formula; symmetry; case; theory; result
Be2YN2Cl; P-6m2; +1.6% biaxial strain in the (0001) plane, other dimensions held; GGA-PBE; "energy relative to the unstrained cell 5.643 meV/atom; mean in-plane stress, positive in tension 5.007 GPa"
hexagonal Hf3Pt; #194; external pressure of 10 GPa; r²SCAN; density of states within about 0.2 eV of the Fermi level 0.865 states/eV per atom